Relaxed structures from a DFT study of interstitial N at the (011) twin boundary in MnP-type NiSi

They can include metastable forms and reference structures, such as a clean host or a free molecule. Learned potentials proposed many of the starting structures, and made any amorphous part.

A periodic cell (NNi80Si80), relaxed in r2SCAN with the first 24 atoms held:
161
Lattice="5.111 6.4961 0 -5.111 6.4961 0 0 0 28.746" pbc="T T T"
Ni 1.278 2.086 0
Ni -1.278 2.733 0
Ni -1.278 5.334 0
Ni 3.833 5.334 0
Ni -3.833 5.981 0
Ni 1.278 5.981 0
Ni 1.278 8.582 0
Ni -1.278 9.229 0
Si -0.401 0.762 0.951
Si 0.401 4.01 0.951
Si -0.401 7.258 0.951
Si 0.401 10.507 0.951
Si -2.846 5.54 1.96
Si 2.265 5.54 1.96
Si -2.265 8.788 1.96
Si 2.846 8.788 1.96
Si -0.291 2.292 26.787
Si 0.291 5.54 26.787
Si -0.291 8.788 26.787
Si 0.291 12.036 26.787
Si -2.956 4.011 27.796
Si 2.155 4.01 27.796
Si -2.155 7.258 27.796
Si 2.956 7.258 27.796
Ni -1.217 4.209 2.67
Ni -3.892 7.456 2.672
Ni 1.219 7.455 2.672
Ni -1.218 10.704 2.671
Ni 1.316 3.657 3.061
Ni -1.315 6.903 3.061
Ni 3.796 6.903 3.057
Ni 1.319 10.154 3.061
Si -0.345 2.335 3.817
Si 0.348 5.584 3.82
Si -0.342 8.832 3.813
Si 0.346 12.08 3.814
Si -2.179 3.958 4.767
Si 2.928 3.955 4.768
Si -2.927 7.205 4.768
Si 2.193 7.206 4.766
Ni 1.238 2.659 5.557
Ni -1.242 5.902 5.553
Ni 3.875 5.904 5.553
Ni 1.25 9.157 5.553
Ni -1.312 2.071 5.891
Ni -3.796 5.312 5.884
Ni 1.324 5.314 5.891
Ni -1.314 8.561 5.877
Si 0.376 7.267 6.639
Si 0.359 0.763 6.659
Si -0.364 4.018 6.675
Si -0.361 10.502 6.658
Si -2.21 5.615 7.62
Si 2.944 5.619 7.629
Si -2.917 8.86 7.613
Si 2.214 8.882 7.628
Ni -1.236 7.577 8.342
Ni 1.268 4.305 8.381
Ni 3.884 7.561 8.41
Ni 1.227 10.805 8.404
Ni -3.803 6.964 8.734
Ni 1.352 6.984 8.704
Ni -1.318 10.224 8.733
Ni -1.312 3.739 8.76
Si -0.323 5.703 9.394
Si 0.391 2.421 9.514
Si 0.34 8.906 9.49
Si -0.338 12.15 9.569
Si -2.198 7.235 10.434
Si -2.968 3.976 10.505
Si 2.218 4.012 10.49
Si 2.912 7.247 10.47
Ni -1.224 2.68 11.19
Ni 1.237 5.953 11.227
Ni -1.251 9.152 11.254
Ni -1.282 5.326 11.355
Ni -3.836 5.906 11.374
Ni 1.369 2.107 11.599
Ni 3.78 5.393 11.637
Ni 1.25 8.565 11.553
Si -0.318 0.839 12.34
Si 0.343 4.071 12.306
Si -0.361 7.206 12.403
Si 0.216 10.487 12.45
Si 2.813 8.777 13.201
Si -2.557 5.523 13.28
Si 2.139 5.638 13.374
Si -2.165 8.871 13.38
N -2.334 3.88 13.809
Ni -3.825 7.41 14.063
Ni 1.298 3.706 14.334
Ni 3.82 7.003 14.349
Ni 1.228 7.55 14.28
Ni -1.338 10.818 14.363
Ni -1.288 6.969 14.47
Ni 1.046 10.141 14.551
Ni -1.102 4.292 15.139
Si 0.364 12.188 15.326
Si -0.155 2.263 15.386
Si 0.488 5.729 15.415
Si -0.507 8.88 15.426
Si 2.806 7.455 16.294
Si 2.268 4.12 16.353
Si -2.311 7.395 16.396
Si -2.951 4.25 16.493
Ni 3.86 5.53 17.103
Ni 1.193 8.781 17.095
Ni -1.207 5.533 17.221
Ni 1.239 2.223 17.27
Ni -1.303 2.846 17.381
Ni -3.849 6.089 17.523
Ni 1.346 6.072 17.502
Ni -1.345 9.302 17.54
Si -0.421 0.917 18.244
Si 0.37 4.137 18.275
Si -0.334 7.387 18.281
Si 0.3 10.648 18.283
Si -2.203 5.786 19.241
Si 2.927 5.759 19.218
Si 2.21 9.012 19.166
Si -2.917 9.024 19.3
Ni -1.249 3.827 19.994
Ni -3.899 7.079 20.002
Ni 1.25 7.068 20.007
Ni -1.235 10.315 20.037
Ni 1.308 10.9 20.344
Ni 1.317 4.416 20.372
Ni -1.308 7.66 20.365
Ni 3.777 7.651 20.35
Si 0.339 2.466 21.122
Si -0.365 5.71 21.116
Si 0.381 8.95 21.112
Si -0.367 12.207 21.123
Si -2.194 4.073 22.072
Si 2.916 4.074 22.102
Si -2.93 7.328 22.075
Si 2.191 7.315 22.086
Ni -3.874 5.375 22.849
Ni -1.243 2.122 22.858
Ni 1.232 5.372 22.857
Ni -1.237 8.617 22.851
Ni 1.306 2.71 23.195
Ni -1.32 5.96 23.183
Ni 3.796 5.959 23.198
Ni 1.319 9.208 23.185
Si 0.371 0.758 23.983
Si -0.378 4.009 23.98
Si 0.37 7.256 23.977
Si -0.368 10.501 23.979
Si -2.902 5.598 24.924
Si 2.207 5.599 24.928
Si -2.212 8.847 24.924
Si 2.899 8.847 24.928
Ni 1.237 3.668 25.687
Ni -1.24 6.917 25.684
Ni 3.872 6.917 25.689
Ni 1.238 10.165 25.688
Ni -1.34 4.217 26.08
Ni -3.772 7.463 26.081
Ni 1.337 7.463 26.079
Ni -1.339 10.711 26.076

A periodic cell (NNi80Si80), relaxed in r2SCAN with the first 24 atoms held:
161
Lattice="5.111 6.4961 0 -5.111 6.4961 0 0 0 28.746" pbc="T T T"
Ni 1.278 2.086 0
Ni -1.278 2.733 0
Ni -1.278 5.334 0
Ni 3.833 5.334 0
Ni -3.833 5.981 0
Ni 1.278 5.981 0
Ni 1.278 8.582 0
Ni -1.278 9.229 0
Si -0.401 0.762 0.951
Si 0.401 4.01 0.951
Si -0.401 7.258 0.951
Si 0.401 10.507 0.951
Si -2.846 5.54 1.96
Si 2.265 5.54 1.96
Si -2.265 8.788 1.96
Si 2.846 8.788 1.96
Si -0.291 2.292 26.787
Si 0.291 5.54 26.787
Si -0.291 8.788 26.787
Si 0.291 12.036 26.787
Si -2.956 4.011 27.796
Si 2.155 4.01 27.796
Si -2.155 7.258 27.796
Si 2.956 7.258 27.796
Ni -1.22 4.21 2.673
Ni -3.892 7.459 2.684
Ni 1.216 7.46 2.67
Ni -1.215 10.709 2.68
Ni 1.318 3.665 3.068
Ni -1.32 6.91 3.062
Ni 3.797 6.91 3.064
Ni 1.316 10.16 3.061
Si -0.346 2.346 3.829
Si 0.339 5.593 3.817
Si -0.342 8.837 3.824
Si 0.349 12.085 3.841
Si -2.199 3.989 4.774
Si 2.941 3.976 4.779
Si -2.925 7.233 4.784
Si 2.185 7.231 4.772
Ni 1.248 2.692 5.572
Ni -1.242 5.932 5.571
Ni 3.866 5.923 5.564
Ni 1.231 9.188 5.571
Ni -1.332 2.099 5.894
Ni -3.797 5.349 5.931
Ni 1.314 5.333 5.876
Ni -1.307 8.594 5.901
Si -0.381 4.035 6.649
Si 0.382 7.292 6.65
Si 0.347 0.805 6.666
Si -0.36 10.538 6.737
Si 2.887 5.67 7.627
Si -2.878 8.905 7.638
Si -2.164 5.647 7.66
Si 2.163 8.932 7.653
Ni 1.213 4.32 8.343
Ni -1.193 7.607 8.379
Ni 3.847 7.63 8.404
Ni 1.261 10.871 8.492
Ni -1.31 3.738 8.749
Ni -3.768 7.025 8.705
Ni 1.303 7.043 8.736
Ni -1.313 10.305 8.833
Si -0.331 5.691 9.53
Si -0.348 12.274 9.463
Si 0.343 2.398 9.56
Si 0.381 8.984 9.65
Si 2.016 3.961 10.435
Si -2.092 7.397 10.433
Si -2.797 4.065 10.544
Si 2.758 7.388 10.5
Ni -3.584 6.051 11.135
Ni 3.439 5.342 11.222
Ni -1.212 2.657 11.338
Ni 1.149 6.002 11.333
Ni -1.266 9.261 11.303
Ni 1.332 2.196 11.688
Ni -1.254 5.473 11.657
Ni 1.312 8.89 11.819
N -0.054 12.231 12.048
Si -0.289 7.428 12.422
Si 0.298 4.112 12.473
Si -0.189 0.863 12.615
Si -0.15 10.625 12.686
Si 2.26 5.649 13.42
Si -2.845 5.706 13.397
Si 2.987 8.911 13.461
Si -2.161 8.967 13.459
Ni 1.286 7.607 14.328
Ni 1.306 10.239 14.311
Ni 1.285 3.722 14.44
Ni -1.245 4.351 14.434
Ni -1.242 6.988 14.406
Ni -3.804 7.606 14.442
Ni 3.806 6.991 14.52
Ni -1.311 10.814 14.697
Si 0.426 5.711 15.347
Si 0.42 12.174 15.338
Si -0.397 2.442 15.408
Si -0.313 8.882 15.391
Si -2.849 4.141 16.335
Si 2.195 4.192 16.445
Si -2.247 7.418 16.364
Si 2.828 7.436 16.43
Ni 1.222 2.237 17.115
Ni -1.227 5.492 17.096
Ni 3.895 5.501 17.098
Ni 1.221 8.741 17.182
Ni -1.302 9.318 17.45
Ni -1.327 2.812 17.515
Ni -3.787 6.044 17.456
Ni 1.297 6.056 17.507
Si -0.345 0.865 18.252
Si 0.338 4.12 18.268
Si -0.374 7.373 18.253
Si 0.356 10.633 18.256
Si -2.19 5.732 19.191
Si 2.923 5.738 19.198
Si -2.908 8.984 19.196
Si 2.189 8.989 19.247
Ni -1.237 3.789 20.006
Ni -3.866 7.036 19.99
Ni 1.236 7.035 20
Ni -1.239 10.289 19.989
Ni 1.319 4.372 20.338
Ni -1.322 7.618 20.336
Ni 3.8 7.619 20.337
Ni 1.319 10.879 20.34
Si 0.367 2.425 21.103
Si -0.364 5.675 21.107
Si 0.355 8.927 21.108
Si -0.362 12.172 21.103
Si -2.193 4.049 22.077
Si 2.924 4.048 22.069
Si -2.918 7.295 22.071
Si 2.19 7.3 22.071
Ni -1.237 2.099 22.842
Ni -3.873 5.35 22.843
Ni 1.24 5.35 22.839
Ni -1.238 8.595 22.846
Ni 1.317 2.689 23.176
Ni -1.314 5.936 23.182
Ni 3.797 5.937 23.176
Ni 1.313 9.184 23.182
Si 0.371 0.74 23.97
Si -0.367 3.985 23.97
Si 0.371 7.234 23.973
Si -0.37 10.483 23.972
Si -2.902 5.592 24.92
Si 2.21 5.591 24.917
Si -2.21 8.84 24.92
Si 2.902 8.84 24.919
Ni 1.24 3.663 25.683
Ni -1.239 6.911 25.683
Ni 3.872 6.911 25.683
Ni 1.239 10.159 25.684
Ni -1.337 4.212 26.069
Ni -3.774 7.46 26.071
Ni 1.339 7.459 26.073
Ni -1.338 10.709 26.071

A periodic cell (NNi80Si80), relaxed in r2SCAN with the first 24 atoms held:
161
Lattice="5.111 6.4961 0 -5.111 6.4961 0 0 0 28.746" pbc="T T T"
Ni 1.278 2.086 0
Ni -1.278 2.733 0
Ni -1.278 5.334 0
Ni 3.833 5.334 0
Ni -3.833 5.981 0
Ni 1.278 5.981 0
Ni 1.278 8.582 0
Ni -1.278 9.229 0
Si -0.401 0.762 0.951
Si 0.401 4.01 0.951
Si -0.401 7.258 0.951
Si 0.401 10.507 0.951
Si -2.846 5.54 1.96
Si 2.265 5.54 1.96
Si -2.265 8.788 1.96
Si 2.846 8.788 1.96
Si -0.291 2.292 26.787
Si 0.291 5.54 26.787
Si -0.291 8.788 26.787
Si 0.291 12.036 26.787
Si -2.956 4.011 27.796
Si 2.155 4.01 27.796
Si -2.155 7.258 27.796
Si 2.956 7.258 27.796
Ni -1.218 4.214 2.668
Ni -3.893 7.464 2.676
Ni 1.211 7.465 2.675
Ni -1.22 10.709 2.68
Ni 1.313 3.666 3.062
Ni -1.32 6.917 3.064
Ni 3.791 6.914 3.06
Ni 1.312 10.161 3.066
Si -0.35 2.347 3.825
Si 0.338 5.596 3.829
Si -0.354 8.844 3.844
Si 0.349 12.098 3.825
Si -2.187 4.005 4.772
Si 2.907 4.006 4.778
Si 2.167 7.249 4.771
Si -2.919 7.259 4.781
Ni 3.857 5.963 5.544
Ni 1.225 2.705 5.574
Ni -1.241 5.955 5.576
Ni 1.241 9.195 5.568
Ni -1.326 2.113 5.896
Ni -3.78 5.376 5.9
Ni 1.293 5.374 5.911
Ni -1.327 8.626 5.934
Si -0.359 10.588 6.634
Si 0.344 0.806 6.664
Si -0.388 4.065 6.684
Si 0.338 7.318 6.724
Si 2.887 5.702 7.62
Si 2.222 8.949 7.633
Si -2.166 5.716 7.666
Si -2.974 8.918 7.658
Ni 1.198 4.383 8.406
Ni 3.87 7.619 8.418
Ni 1.253 10.918 8.383
Ni -1.271 7.666 8.497
Ni -1.357 10.317 8.64
Ni -3.835 7.018 8.745
Ni -1.313 3.812 8.784
Ni 1.313 7.051 8.789
Si 0.395 9.056 9.383
Si 0.342 2.47 9.609
Si -0.386 5.763 9.624
Si -0.374 12.196 9.553
Si -2.896 4.108 10.522
Si 2.142 4.128 10.465
Si -2.326 7.294 10.517
Si 2.974 7.324 10.509
Ni -1.35 9.26 10.83
Ni -1.236 2.787 11.348
Ni -3.902 5.97 11.343
Ni 1.264 6.022 11.279
Ni 1.374 8.65 11.4
Ni 3.813 5.452 11.65
Ni 1.341 2.246 11.751
Ni -1.347 5.541 11.771
Si -0.319 0.899 12.433
Si 0.296 4.164 12.401
N -0.489 8.808 12.414
Si 0.19 10.495 12.534
Si 0.099 7.171 12.765
Si 2.234 5.665 13.437
Si 2.842 8.86 13.444
Si -2.972 5.602 13.456
Si -2.03 8.858 13.457
Ni 1.341 3.664 14.312
Ni -1.267 4.289 14.338
Ni 3.856 6.941 14.417
Ni -3.804 7.555 14.352
Ni -1.289 6.843 14.478
Ni 1.292 10.2 14.484
Ni -1.266 10.82 14.521
Ni 1.321 7.498 14.714
Si -0.36 2.409 15.325
Si 0.395 5.519 15.369
Si -0.377 8.88 15.448
Si 0.423 12.171 15.4
Si -2.829 4.135 16.41
Si 2.28 4.095 16.353
Si -2.283 7.366 16.399
Si 2.957 7.39 16.431
Ni 1.228 2.204 17.137
Ni 3.909 5.43 17.129
Ni -1.205 5.461 17.112
Ni 1.257 8.687 17.129
Ni 1.336 6.014 17.431
Ni -1.276 2.77 17.484
Ni -3.786 6.004 17.525
Ni -1.313 9.244 17.522
Si 0.374 4.099 18.248
Si -0.336 0.827 18.278
Si -0.326 7.32 18.258
Si 0.367 10.555 18.269
Si -2.169 5.7 19.216
Si 2.926 5.695 19.2
Si -2.921 8.95 19.227
Si 2.222 8.949 19.212
Ni -1.218 3.755 20.004
Ni -3.858 6.998 20.011
Ni 1.259 7.005 19.992
Ni -1.232 10.247 20.004
Ni 1.329 4.345 20.335
Ni -1.301 7.591 20.336
Ni 1.333 10.836 20.341
Ni 3.805 7.582 20.35
Si 0.373 2.395 21.113
Si -0.346 5.647 21.105
Si 0.377 8.892 21.103
Si -0.353 12.131 21.11
Si -2.177 4.03 22.075
Si 2.923 4.028 22.076
Si -2.909 7.279 22.079
Si 2.198 7.277 22.077
Ni -1.23 2.081 22.847
Ni -3.862 5.329 22.844
Ni 1.246 5.33 22.848
Ni -1.229 8.58 22.843
Ni 1.321 2.67 23.186
Ni -1.304 5.921 23.177
Ni 3.803 5.919 23.18
Ni 1.323 9.169 23.177
Si 0.376 0.72 23.973
Si -0.364 3.971 23.974
Si 0.377 7.221 23.973
Si -0.363 10.467 23.97
Si -2.895 5.587 24.92
Si 2.212 5.587 24.923
Si -2.205 8.835 24.921
Si 2.904 8.834 24.92
Ni 1.243 3.658 25.684
Ni -1.236 6.908 25.683
Ni 3.874 6.907 25.683
Ni 1.243 10.155 25.683
Ni -1.336 4.209 26.072
Ni -3.772 7.457 26.072
Ni 1.339 7.457 26.073
Ni -1.334 10.705 26.067

A periodic cell (NNi80Si80), relaxed in r2SCAN with the first 24 atoms held:
161
Lattice="5.111 6.4961 0 -5.111 6.4961 0 0 0 28.746" pbc="T T T"
Ni 1.278 2.086 0
Ni -1.278 2.733 0
Ni -1.278 5.334 0
Ni 3.833 5.334 0
Ni -3.833 5.981 0
Ni 1.278 5.981 0
Ni 1.278 8.582 0
Ni -1.278 9.229 0
Si -0.401 0.762 0.951
Si 0.401 4.01 0.951
Si -0.401 7.258 0.951
Si 0.401 10.507 0.951
Si -2.846 5.54 1.96
Si 2.265 5.54 1.96
Si -2.265 8.788 1.96
Si 2.846 8.788 1.96
Si -0.291 2.292 26.787
Si 0.291 5.54 26.787
Si -0.291 8.788 26.787
Si 0.291 12.036 26.787
Si -2.956 4.011 27.796
Si 2.155 4.01 27.796
Si -2.155 7.258 27.796
Si 2.956 7.258 27.796
Ni -1.221 4.211 2.684
Ni -3.901 7.462 2.678
Ni 1.214 7.46 2.682
Ni -1.225 10.709 2.685
Ni 1.308 3.663 3.067
Ni -1.324 6.913 3.067
Ni 3.786 6.915 3.069
Ni 1.308 10.159 3.066
Si -0.351 2.343 3.847
Si 0.339 5.593 3.839
Si -0.359 8.841 3.832
Si 0.331 12.091 3.828
Si -2.198 3.984 4.782
Si 2.899 3.995 4.787
Si -2.951 7.241 4.782
Si 2.175 7.243 4.785
Ni 1.223 2.693 5.606
Ni -1.261 5.943 5.56
Ni 3.846 5.945 5.589
Ni 1.218 9.185 5.57
Ni -1.33 2.107 5.926
Ni -3.821 5.35 5.896
Ni 1.301 5.355 5.938
Ni -1.349 8.597 5.907
Si 0.35 0.797 6.71
Si -0.377 4.066 6.697
Si 0.328 7.3 6.671
Si -0.403 10.549 6.66
Si -2.235 5.687 7.626
Si 2.147 8.906 7.648
Si 2.895 5.656 7.681
Si -2.93 8.942 7.688
Ni -1.261 7.615 8.424
Ni 3.828 7.617 8.433
Ni 1.181 10.875 8.366
Ni 1.228 4.351 8.595
Ni -1.389 3.795 8.722
Ni 1.27 6.997 8.745
Ni -3.809 7.052 8.802
Ni -1.32 10.286 8.752
Si 0.255 2.462 9.502
Si 0.341 8.967 9.536
Si -0.445 5.723 9.571
Si -0.374 12.259 9.615
Si -3.053 4.259 10.42
Si -2.168 7.406 10.54
Si 2.766 7.416 10.486
Si 2.449 4.174 10.598
N 0.15 2.502 11.278
Ni -1.643 2.933 11.293
Ni 1.225 5.95 11.255
Ni -3.837 6.105 11.334
Ni -1.091 9.296 11.35
Ni -1.337 5.527 11.697
Ni 1.249 8.812 11.661
Ni 3.833 5.715 11.754
Ni -3.289 8.778 12.08
Si 0.296 4.101 12.305
Si -0.083 1.053 12.41
Si -0.211 7.367 12.465
Si 0.298 10.766 12.474
Si 2.182 5.758 13.417
Si 2.871 8.973 13.422
Si -2.917 5.763 13.451
Si -1.901 8.999 13.648
Ni -1.215 4.375 14.24
Ni 1.337 3.762 14.303
Ni 3.887 7.064 14.269
Ni 1.324 10.3 14.42
Ni -1.191 6.977 14.452
Ni 1.338 7.633 14.501
Ni -3.754 7.686 14.461
Ni -1.208 10.968 14.492
Si -0.359 2.512 15.307
Si 0.446 5.656 15.329
Si -0.285 8.999 15.438
Si 0.451 12.281 15.371
Si 2.3 4.172 16.327
Si 2.936 7.414 16.313
Si -2.785 4.194 16.357
Si -2.213 7.445 16.382
Ni 1.255 2.26 17.081
Ni -1.169 5.532 17.089
Ni 3.938 5.49 17.094
Ni 1.302 8.745 17.107
Ni -1.265 2.807 17.443
Ni 1.369 6.058 17.437
Ni -3.749 6.067 17.484
Ni -1.274 9.316 17.494
Si -0.317 0.875 18.23
Si 0.385 4.138 18.218
Si -0.291 7.384 18.245
Si 0.405 10.622 18.246
Si -2.144 5.745 19.19
Si 2.96 5.733 19.18
Si -2.895 8.984 19.187
Si 2.239 8.989 19.192
Ni -1.2 3.793 19.981
Ni -3.838 7.038 19.981
Ni 1.283 7.037 19.977
Ni -1.208 10.283 19.981
Ni 1.347 4.377 20.304
Ni -1.281 7.627 20.323
Ni 3.827 7.622 20.313
Ni 1.355 10.874 20.322
Si 0.393 2.43 21.09
Si -0.33 5.68 21.09
Si 0.397 8.927 21.09
Si -0.335 12.17 21.091
Si 2.939 4.049 22.054
Si -2.164 4.05 22.058
Si -2.896 7.298 22.059
Si 2.221 7.298 22.058
Ni -1.215 2.103 22.832
Ni -3.849 5.349 22.831
Ni 1.26 5.352 22.827
Ni -1.217 8.599 22.829
Ni 1.333 2.688 23.17
Ni -1.293 5.938 23.167
Ni 3.816 5.935 23.168
Ni 1.335 9.185 23.169
Si 0.386 0.738 23.963
Si -0.35 3.989 23.965
Si 0.386 7.237 23.963
Si -0.353 10.482 23.962
Si -2.892 5.592 24.912
Si 2.219 5.591 24.911
Si -2.199 8.839 24.909
Si 2.912 8.84 24.91
Ni 1.247 3.661 25.682
Ni -1.231 6.911 25.679
Ni 3.879 6.911 25.679
Ni 1.247 10.158 25.68
Ni -1.333 4.212 26.064
Ni -3.769 7.46 26.066
Ni 1.342 7.459 26.067
Ni -1.332 10.707 26.062

A periodic cell (NNi80Si80), relaxed in r2SCAN with the first 24 atoms held:
161
Lattice="5.111 6.4961 0 -5.111 6.4961 0 0 0 28.746" pbc="T T T"
Ni 1.278 2.086 0
Ni -1.278 2.733 0
Ni -1.278 5.334 0
Ni 3.833 5.334 0
Ni -3.833 5.981 0
Ni 1.278 5.981 0
Ni 1.278 8.582 0
Ni -1.278 9.229 0
Si -0.401 0.762 0.951
Si 0.401 4.01 0.951
Si -0.401 7.258 0.951
Si 0.401 10.507 0.951
Si -2.846 5.54 1.96
Si 2.265 5.54 1.96
Si -2.265 8.788 1.96
Si 2.846 8.788 1.96
Si -0.291 2.292 26.787
Si 0.291 5.54 26.787
Si -0.291 8.788 26.787
Si 0.291 12.036 26.787
Si -2.956 4.011 27.796
Si 2.155 4.01 27.796
Si -2.155 7.258 27.796
Si 2.956 7.258 27.796
Ni -1.217 4.215 2.671
Ni -3.895 7.463 2.667
Ni 1.218 7.463 2.668
Ni -1.215 10.712 2.666
Ni 1.318 3.668 3.061
Ni -1.317 6.916 3.059
Ni 3.795 6.917 3.063
Ni 1.317 10.164 3.059
Si -0.344 2.35 3.823
Si 0.348 5.599 3.819
Si -0.344 8.846 3.819
Si 0.347 12.094 3.824
Si -2.189 4.004 4.768
Si 2.933 4.008 4.766
Si -2.927 7.253 4.764
Si 2.186 7.255 4.769
Ni -1.241 5.958 5.549
Ni 1.249 2.709 5.552
Ni 3.875 5.959 5.563
Ni 1.236 9.207 5.561
Ni -1.319 2.12 5.896
Ni -3.793 5.373 5.898
Ni 1.323 5.371 5.89
Ni -1.313 8.618 5.889
Si -0.361 4.073 6.645
Si 0.374 0.831 6.672
Si 0.364 7.314 6.661
Si -0.362 10.568 6.675
Si -2.19 5.709 7.624
Si 2.919 5.709 7.631
Si 2.173 8.949 7.635
Si -2.895 8.961 7.624
Ni 1.237 4.415 8.374
Ni -1.223 7.649 8.396
Ni 3.862 7.659 8.382
Ni 1.246 10.899 8.404
Ni -1.322 3.817 8.71
Ni -3.769 7.078 8.745
Ni 1.304 7.067 8.739
Ni -1.307 10.322 8.752
Si 0.361 2.527 9.446
Si -0.372 5.757 9.529
Si -0.354 12.281 9.506
Si 0.344 9.011 9.581
Si -2.856 4.15 10.464
Si 2.184 4.135 10.472
Si -2.134 7.41 10.502
Si 2.888 7.385 10.466
Ni -1.212 2.804 11.207
Ni -3.818 6.087 11.222
Ni 1.209 6.07 11.246
Ni -1.254 9.34 11.365
Ni 1.316 2.22 11.474
Ni 3.76 5.532 11.526
Ni -1.304 5.527 11.644
Ni 1.361 8.778 11.651
Si 0.394 10.744 12.252
Si -0.245 0.897 12.351
Si 0.287 4.116 12.395
Si -0.253 7.453 12.452
Si 2.066 5.725 13.333
Si 3.061 8.879 13.32
Si -2.922 5.69 13.42
Si -2.405 8.758 13.36
Ni -1.454 10.785 13.607
Ni 1.507 10.14 14.195
Ni 3.841 6.967 14.276
Ni 1.256 3.705 14.416
Ni -1.22 4.321 14.383
Ni -1.267 7.001 14.398
Ni 1.324 7.548 14.463
Ni -3.844 7.408 14.683
N -0.224 10.374 14.938
Si -0.393 2.373 15.366
Si 0.415 5.637 15.373
Si -0.259 8.774 15.546
Si -0.001 12.018 15.466
Si -2.773 3.99 16.296
Si 2.914 7.205 16.343
Si 2.21 4.072 16.442
Si -2.24 7.336 16.407
Ni 1.184 2.108 17.147
Ni -1.227 5.393 17.11
Ni 1.303 8.565 17.194
Ni 3.837 5.326 17.392
Ni -3.832 5.906 17.372
Ni -1.306 2.655 17.492
Ni 1.317 5.953 17.521
Ni -1.333 9.176 17.557
Si 0.411 10.472 18.241
Si -0.358 0.738 18.312
Si 0.335 4.012 18.256
Si -0.359 7.246 18.277
Si -2.219 5.654 19.177
Si -2.948 8.917 19.232
Si 2.214 8.906 19.257
Si 2.878 5.703 19.353
Ni -1.239 3.728 20.015
Ni -3.865 6.964 20.013
Ni 1.203 6.984 20.044
Ni -1.244 10.236 19.987
Ni -1.33 7.561 20.336
Ni 1.328 10.805 20.343
Ni 1.286 4.305 20.365
Ni 3.79 7.577 20.404
Si 0.36 2.364 21.133
Si -0.39 5.619 21.118
Si 0.34 8.883 21.119
Si -0.346 12.111 21.128
Si -2.196 4.006 22.089
Si 2.918 4.018 22.071
Si -2.915 7.258 22.087
Si 2.179 7.267 22.108
Ni -1.242 2.065 22.869
Ni -3.872 5.312 22.863
Ni 1.23 5.314 22.855
Ni -1.244 8.568 22.856
Ni 1.317 2.659 23.189
Ni -1.321 5.905 23.193
Ni 3.796 5.902 23.195
Ni 1.305 9.157 23.195
Si 0.37 0.71 23.979
Si -0.373 3.955 23.979
Si 0.362 7.206 23.981
Si -0.377 10.454 23.98
Si -2.901 5.583 24.933
Si 2.207 5.583 24.927
Si -2.211 8.831 24.929
Si 2.898 8.833 24.934
Ni 1.239 3.657 25.686
Ni -1.241 6.904 25.69
Ni 3.87 6.903 25.686
Ni 1.237 10.153 25.686
Ni -1.337 4.208 26.076
Ni -3.775 7.456 26.075
Ni 1.336 7.455 26.075
Ni -1.339 10.705 26.076
